Simulation summary

Compound, Symmetry, Case, Functional, Remark, Result
Sc4SiPS2, I-4m2, "(100) surface, 7.9 Å film", GGA-PBEsol, -, work function 3.67 eV
MgZr3Ti2, P4/mmm, "(110)-oriented surface, 8.5-Å-thick slab", HSE06, doubtful: it includes the strain energy of another functional's geometry, surface energy 1.61 J/m²
TaNb2MoCo8, Cm, "neutral Co vacancy (site 1 of 4), 36-atom supercell, referenced to the pure elements", r²SCAN, -, defect formation energy 2.16 eV
Li2BrI, I-42d, "(110)-oriented surface, 10.7-Å-thick slab", HSEsol, -, theoretical smallest direct gap 5.493 eV